## orthorhombic yttrium orthoaluminate
HSE12 results
calculated band gap: 7.97 eV

## Ir3Rh, (111) slab, ~9 Å thick, outermost Rh replaced by Zr
HISS results
calculated band gap: 0.00 eV

## Ti3Ru2 in P4/mmm, tetragonal
hybrid DFT (HSE06) results
calculated band gap: 0.00 eV

## Ti2TaCu6 (11-20) in P6/mmm, hexagonal, 10.9 Å slab
HISS results
calculated band gap: 0.00 eV

## KAg3ZrSe2S2 in Cmm2, orthorhombic
GW (G0W0@HSE06) results
calculated band gap: 2.52 eV

## TbAl2Si2 in P-3m1, trigonal
hybrid DFT (HSE06) results
calculated band gap: 0.00 eV

## CoSI in C2/m, monoclinic, 2D sheet, number of layers: 2
hybrid DFT (HSE06) results
calculated band gap: 1.46 eV

## SrAgZnSi2 (1 0 0) in I-4m2, tetragonal, 6.4 Å slab
r2SCAN+D3(BJ) results
calculated band gap: 0.00 eV